[DFT (r2SCAN)] Ti4NiAl in I422: ΔE_f = -0.18 eV per atom